hybrid DFT (HSE06) gives Cu2As (P4/nmm) (r2SCAN structure) an average Fermi velocity of 10.1 ×10⁵ m/s.

RPBE at r2SCAN's lattice predicts that the C self-interstitial paired with the C self-interstitial (C_i–C_i) in diamond (C) (charge +1, C2h symmetry, local vibrational mode: the highest of 5 found about its light atoms, shared by the defect's C and C) (remark: the defect has a further local mode, which wasn't calculated) has an ω_harm of 1945 1/cm.

LAK with a full core hole on r2SCAN geometries predicts that an O atom (neighbours Zn at 1.91 Å (which has 4 O), Ga at 1.94 Å (5 O), In at 2.06 Å (5 O)) in low-density amorphous InGaZnO4 (5.53 g/cm³) (pristine, quenched model 1, 1 eV broadening, energies calibrated against the measured ZnO peak) (remark: not checked against measurements; a learned potential made the glass) has a maximum cross-section σ_max of the 1st of 5 O K-edge absorption peaks of 0.81 Mb, an absolute height of the 2nd of 5 peaks in the oxygen K-edge absorption spectrum of 0.92 Mb, an O K-edge absorption cross section at the 3rd of 5 peaks of 0.53 Mb, an absolute height of the 4th of 5 oxygen K-edge XAS peaks of 0.38 Mb and an absolute height of the 5th of 5 oxygen K-edge XAS peaks of 0.42 Mb.

scalar-relativistic LDA predicts that an isolated pair of neutral As and Tl atoms (lowest electronic state found, relative to the separate atoms) (remark: not checked against measurements) has a V(r = 0.8 Å) of 582.5 eV, a V(r = 0.9 Å) of 356.4 eV and a V(r = 1 Å) of 219.2 eV.

rev-vdW-DF2 gives the reaction TiF2* + H* → TiF* + HF* on Si/Ti-terminated Ti5Si3(0001) (remark: this method missed its lab check; the program warned about an electronic state) an activation barrier from reactants adsorbed at infinite separation of 3.16 eV.

hybrid DFT (HSE06) predicts that hexagonal SrNi2Ge (P6_3/mmc) (remark: not checked against measurements) has a ballistic conductance per unit area across the (0001) plane of 0.211 ×10¹⁵ S/m², a ballistic conductance per unit area across the (10-10) plane of 0.873 ×10¹⁵ S/m², a ballistic conductance per unit area across the (11-20) plane of 0.861 ×10¹⁵ S/m², a ballistic conductance per unit area across the (10-11) plane of 0.830 ×10¹⁵ S/m² and a ballistic conductance per area, mean over all planes of 0.698 ×10¹⁵ S/m².

HISS predicts that a Pd-for-Ga substitution (Pd_Ga) in GaN (N↑ − N↓ equivalent to 2 μB at q = -1 and 1 μB at q = -2) (remark: such values missed their lab check) has an E_rel (q = -1, from the q = -2 geometry) of 0.61 eV, a Huang–Rhys factor for lattice relaxation after the charge-state change -2 → -1, evaluated in charge state -1 of 11, a ħΩ (charge -1, -1/-2 configuration coordinate) of 49 meV, an E_rel (q = -2, from the q = -1 geometry) of 0.60 eV, a Huang–Rhys factor for lattice relaxation after the charge-state change -1 → -2, evaluated in charge state -2 of 12 and a ħΩ (charge -2, -1/-2 configuration coordinate) of 45 meV.

transition-state theory on ωB97M-V//r2SCAN+rVV10 predicts that the reaction Si3H8(g) + H* → Si2H5* + SiH4(g) (exchange with a surface group; the molecule's Si atom gives one of its own H atoms to the leaving group, and takes the surface's) at a surface Si atom that is rebonded to a step on H-covered Si(001)-2×1 with rebonded SB steps (4.73 nm² cell) (remark: not checked against measurements) has a log₁₀ of the first-order rate constant for reaction from the adsorbed state, in s⁻¹, at 800 °C of 4.3 and a log₁₀ of the first-order rate constant for reaction from the adsorbed state, in s⁻¹, at 1000 °C of 5.6.

CCSD(T)//ωB97X-D3(BJ) predicts that the gas-phase dissociative ionization e⁻ + AlCl2(OH2) → AlCl(OH2) + Cl⁺ + 2 e⁻ (remark: not checked against measurements) has a thermodynamic threshold energy at 0 K of 16.40 eV.

HSE06 ΔSCF on r2SCAN geometries predicts that a F-for-O substitution paired with a Mg-for-Hf substitution (F_O–Mg_Hf) in monoclinic HfO2 (charge -1, on the O site with 3 Hf at 2.04 to 2.14 Å, atom: Mg with 6 O at 2.01 to 2.48 Å and 1 F at 2.19 Å, part of the defect) (remark: such values missed their lab check, which had only other elements; the frozen core may make Mg's shifts 10 to 20% too large) has a Mg 2p core-level binding energy shift relative to substitutional Mg on the Hf site in charge state -2 of 0.50 eV.

B2GP-PLYP-D3(BJ)//ωB97X-D3(BJ) gives gas-phase dissociative attachment (e + RuI(CO)3 → CO + RuI(CO)2⁻) (remark: not checked against measurements) a thermodynamic threshold energy at 0 K of -1.78 eV.

ωB97X-D3(BJ) predicts that gaseous LaHCl2 (name: dichlorohydridolanthanum) has a La–H interatomic distance of 2.121 Å, a distance from central La to ligand Cl of 2.594 Å, a ∠Cl–La–Cl of 120 ° and a Cl–La–H angle of 114 °.

a collision-limit estimate on PBE0-D3(BJ) predicts that the gas-phase reaction IrCp(CO)(PEt3) → IrCp(CO) + PEt3 (remark: not checked against measurements; a ground state's spin is unsure) has a log10(k∞,max/s⁻¹) at 200 °C of -14.4, a log10(k∞,max/s⁻¹) at 300 °C of -8.3 and a log10(k∞,max/s⁻¹) at 400 °C of -4.0.

CCSD(T)//PBE0-D3(BJ) gives the gas-phase reaction BMe(OH)2 → B(OH)2 + Me (remark: not checked against measurements) a bond strength as the dissociation enthalpy at T = 298 K of 437.2 kJ mol⁻¹.

r2SCAN on HSE06 geometries gives the O self-interstitial paired with the O self-interstitial (O_i–O_i) in beta-Ga2O3 (C2/m) (charge -1, spin 1/2, about Ci symmetry, nucleus: Ga with 6 O at 1.92 to 2.08 Å, 4.4 Å from the atom with the most spin, mean of 2 alike) (remark: this charge is never the stable one; the isotropic part lacks core polarization; in a test radical the isotropic part was over 25% off the all-electron value) a ⁶⁹Ga isotropic hyperfine coupling of 8.75 MHz and a Ga-69 dipolar hyperfine constant A_dip (A∥ = A_iso + 2A_dip) of 1.21 MHz.

HSE06-D3(BJ)//r2SCAN+rVV10 gives the reaction GeCl4 → GeCl3* + Cl* on Ge(100)-(2×1) with H-Ge-Ge-H surface dimers (one H per dimer atom) (lateral cell area: 1.28 nm²) (remark: r2SCAN+rVV10 missed its lab check on barriers; from a constrained structure, not a true saddle) a reaction barrier from the adsorbed state of 1.17 eV and a transition-state level, with the zero of energy at the separated reactants of 0.64 eV.

harmonic transition-state theory on r2SCAN+rVV10//rev-vdW-DF2 predicts that the surface reaction CH2OH_ads → HCHO_ads + H_ads on single-crystal Co(0001) (remark: the same calculation in rev-vdW-DF2 missed its lab check on barriers) has a log10 k_fwd (s⁻¹) at 200 °C of 6.4, a log10 k_fwd (s⁻¹) at 300 °C of 7.6, a log10 k_fwd (s⁻¹) at 400 °C of 8.4 and a 300 °C reverse rate constant per site at unit coverages, log10(k/s⁻¹) of 2.2.

r2SCAN+rVV10 gives wurtzite AlN with Sc on 8.33% of the cation sites ((0001) film at +1% biaxial strain, one quasi-random Al44Sc4N48 cell, lowest unconstrained path found for polarization reversal in 48 formula units) a V/N_cation at the transition state of 21.86 Å^3, a ratio of lattice constants c/a at the transition state of 1.580 and a computed band-gap energy (at the transition state) of 4.09 eV.

r2SCAN+rVV10 with PBEsol's Born charges and ε∞ gives perovskite-phase SrZrO3 with Ba occupying 4 of the Sr sites in 8 formula units (one quasi-random cell, stress-free, space group Pmm2, pseudocubic axes a ≤ b ≤ c, single domain at 0 K and fixed strain) (remark: not checked against measurements) an a-axis relative permittivity between −1 and +1 MV/cm of 50.5, a field-induced polarization along a at 1 MV/cm of 4.39 μC/cm2 and an energy-storage density W at E = 1 MV/cm (E ∥ a) of 2.18 J/cm³.

DFT (r2SCAN) gives an O interstitial defect (O_i) in AlAs (zero net charge) (remark: rough, as an atom is too loosely held to be harmonic) an on-site force constant of O along the softest direction of 0.4 eV/Å², a middle eigenvalue of the on-site force-constant matrix of O of 3.3 eV/Å² and a largest eigenvalue of the on-site force-constant matrix of O of 48.7 eV/Å².

transition-state theory on r2SCAN+rVV10 predicts that HfI4 adsorbed on a full inhibitor layer of acetylacetone (enol) (bound by Hacac → C5H7O2* + ½ H2; 2.5 per nm²), less one molecule per cell, on clean Ru(0001) (1.57 nm² supercell, gas pressure 10 Pa) (remark: not checked against measurements; with estimated vibrations) has a log₁₀ of the equilibrium fractional surface coverage of the undissociated molecule at 250 °C, reactions excluded of 0.0.

r2SCAN+rVV10 predicts that the ligand transfer F* + HI → I* + HF, which hands I to a top Si atom (originally bonded to 3 O and 1 F) on α-cristobalite SiO2(101) with 4.9 F per nm² (1.63 nm² cell) has a zero-point correction to the activation barrier from the adsorbed state of -0.01 eV, a zero-point energy correction to the transition-state energy, relative to the separated reactants of 0.01 eV, a ZPE correction to E_ads before reaction of 0.02 eV and a zero-point vibrational energy correction to the overall reaction energy, separated reactants to separated products of 0.04 eV.

DFT (PBEsol) gives a La-for-Si substitution (La_Si) in β-Si3N4 (P6_3/m) (charge state -1, La relaxed off-center, resembling an interstitial–vacancy pair) (remark: its small supercell probably lowers the symmetry) a shortest La–N distance among the neighbors of La and of its initial site of 2.29 Å, a longitudinal spring constant between lanthanum and its nearest nitrogen atom among the neighbors of its relaxed and initial positions of 7.2 eV/Å², a d(La–N) for the 2nd–3rd closest N neighboring La or its starting site of 2.38 Å, a longitudinal force constant between La and each of the 2nd to 3rd nearest N atoms neighboring it or its starting site of 4.4 eV/Å², a La–N distance (4th nearest N among the neighbors of La and of its original site) of 2.51 Å and a longitudinal spring constant between lanthanum and its 4th nearest nitrogen atom among the neighbors of its relaxed and initial positions of 3.0 eV/Å².

DFT (PBEsol) gives wurtzite-type GaN with yttrium substituted on 16.7% of the cation sites ((0001)-oriented film at 0% biaxial strain, single Ga40Y8N48 special quasirandom structure, monodomain) (remark: not checked against measurements) an elastic constant C11 of 274 GPa, an elastic constant C12 of 127 GPa, an elastic constant C13 of 110 GPa, an elastic constant C33 of 267 GPa and an elastic constant C44 of 72 GPa.